Computed values

## tetragonal NaAlTe2 (I4/mcm, tetragonal), temp. 300 K
r2SCAN+rVV10 results
frequency ω at which the normalized cumulative κL reaches 50%: 52 1/cm
frequency ω at which the normalized cumulative κL reaches 90%: 324 1/cm

## BaSrMnO4 (I4mm)
r2SCAN+U results
average phonon frequency of the Ba atoms: 127 1/cm
average phonon frequency of the Sr atoms: 141 1/cm
average phonon frequency of the Mn atoms: 301 1/cm
average phonon frequency of the O atoms: 371 1/cm

## tetragonal LiMnAs (P4/nmm, tetragonal)
r2SCAN results
constant-volume specific heat (Cv, 298 K): 0.497 J/(g K)

## orthorhombic Y3RuO7 (Amm2, orthorhombic)
r2SCAN results
computed band-gap energy: 1.05 eV